Task: estimate the rVV10 result for PtHf$_2$Se$_3$STe$_2$ (Cm, No. 8) (+2% biaxial strain parallel to (001)).
Answer: cell volume per atom 26.5 Å3/atom

Q: What does r²SCAN give for Ga$_4$As$_3$Sb (P$\bar{4}$m2, No. 115)?
A: The ρ$_{calc}$ is 5.364 g/cm^3, the mean distance to the closest neighbouring atom is 2.490 Å, the lattice parameter a is 4.095 Å, the c lattice constant is 11.54 Å and the average Ga-site bond length (4 nearest neighbors) is 2.506 Å.

Q: What does WC give for BaIn2 (Imma) (-0.75% biaxial strain in the (001) plane)?
A: The cell volume per atom is 31.3 Å3/atom.

Q: What does HISS+SOC give for Lu2AsBi (R-3m)?
A: The electronic density of states near the Fermi level (within about 0.2 eV) is 0.118 states/eV per atom.

Task: estimate the HLE17 result for BaAgBr3 (C2/m).
Answer: calculated energy gap 4.33 eV

Task: estimate the PET-MAD-S 1.6 (machine-learned potential) result for InSrF$_5$ (P$\bar{1}$, No. 2).
Answer: E$_f$ -3.32 eV atom⁻¹

Q: What does PBEsol+DMFT give for CoCrLa$_2$O$_6$ (R$\bar{3}$, No. 148)?
A: The highest long-lived on-site d-electron moment in the paramagnetic (PM) phase is 3.725 μB and the maximum equal-time d-shell moment is 3.761 μB.

Q: What does HSE06 give for AcSBr (P4/nmm, No. 129)?
A: The calculated smallest valence-to-conduction band gap at the same k-point is 4.514 eV, the directionally averaged hole effective mass (harmonic mean) is 0.854 m0, the G$_{Hill}$ is 16.96 GPa, the E$_{VRH}$ is 45.55 GPa, the C11 is 72.39 GPa and the C12 is 52.18 GPa.